Compound & Symmetry & Case & Theory & Surface energy per unit area [J/m^2] \\
\hline
CsPd3Te2 & R-3m & (0001) surface & r2SCAN+rVV10 & 0.21 \\